1. HF-treated Al2O3(0001) (alpha phase, bare before treatment, 15.3 molecules adsorbed per nm²), lateral cell area of 1.37 nm²: r2SCAN+rVV10 (remark: a rebuilt layer, which a real surface needn't reach) Q_Bader (mean, before modification) of surface Al that ends up bonded to 3 added F 2.55 e, average Bader charge on surface Al atoms with 3 added F, after surface modification 2.62 e, average initial length of the Al–O back bonds left unbroken by the modification, for surface Al atoms that bond to 3 added F 1.687 Å, dbb(Al–O), mean over intact back bonds, after modification, surface Al bonded to 3 added F 1.849 Å
2. a-InGaZnO (In:Ga:Zn = 2:1:1), In atom (with a share of the trapped electrons; neighbours O at 2.13, 2.28, 2.32 and 2.37 Å; nearest metal Ga at 2.81 Å; 1.89 Å from the defect) at an O vacancy (charge 0; the missing O was bonded to 2 In and 1 Ga; nearest metals Ga at 1.6 Å, In at 1.9 Å, In at 2.6 Å, Zn at 2.7 Å and Zn at 2.9 Å): HSE06 ΔSCF on r2SCAN geometries (remark: not checked against measurements; a learned potential made the glass) ΔBE(In 3d) relative to the In mean in the defect-free film -0.07 eV
3. zinc-blende indium arsenide, arsenic-site oxygen (O_{As}), in the q = +1 charge state: r²SCAN (remark: the host's gap nearly or wholly closes in this functional; rough, as an atom is too loosely held to be harmonic) on-site force constant of O along the softest direction 2.7 eV/Å², intermediate principal value of the onsite force-constant tensor Φii of the oxygen atom 9.1 eV/Å², on-site IFC of O (stiffest axis) 9.1 eV/Å²
4. YPd2O4 (I41/a, no. 88), crystal structure from r2SCAN: r²SCAN average Fermi velocity 4.18 ×10⁵ m/s
5. a-InGaO (In:Ga = 3:1), O atom (of a hydroxyl; neighbours In at 2.21 Å (which has 6 O), In at 2.25 Å (6 O), In at 2.41 Å (7 O); H at 0.973 Å; 0.97 Å from the defect) at interstitial H (charge +1; as a hydroxyl; nearest metals In at 2.7 Å, In at 2.8 Å, In at 2.8 Å, Ga at 3.0 Å and In at 3.2 Å), 1 eV broadening, energies calibrated against the measured ZnO peak: LAK with a full core hole on r2SCAN geometries (remark: not checked against measurements; a learned potential made the glass; includes a lasting rearrangement of the glass) O K-edge absorption intensity at the top of peak 1 of 2 (as a cross section) 1.68 Mb, O K-edge XAS intensity at the top of peak 2 of 2 (as a cross section) 0.62 Mb
6. Al5Mo (R-3c), interstitial Mo: PBEsol + defect scattering theory (remark: not checked against measurements; a host atom left its site as it relaxed; may depend on the cell's size) Δρ0,avg/c in the dilute limit 62.4 μΩ cm per at.%
7. gas-phase reaction Hf(CH3O)(MeCp)2(CH3) → Hf(cyclo[C(CH2)CHCHCHCH])(MeCp)(CH3) + CH3OH: rev-vdW-DF2//PBE0-D3(BJ) (remark: the same calculation in ωB97M-V missed its lab check on main-group barriers; the saddle lies below the separated products) activation enthalpy ΔH‡ at 298 K, one step 180.0 kJ mol⁻¹
8. outward diffusion of O at the Si-terminated MnP-type RhSi(011) surface, axes b < a < c, 1.3 O atoms/nm², from its most stable site 2.15 to 4.3 Å deep to that up to 2.15 Å deep: r2SCAN+rVV10 + harmonic transition-state theory on rescaled rev-vdW-DF2 geometries and vibrations (remark: not checked against measurements; a whole plane shifted sideways, so it may depend on the slab's size) common logarithm of the first-order rate constant (s⁻¹) at 200 °C 10.9, common logarithm of the first-order rate constant (s⁻¹) at 300 °C 11.3, common logarithm of the first-order rate constant (s⁻¹) at 400 °C 11.5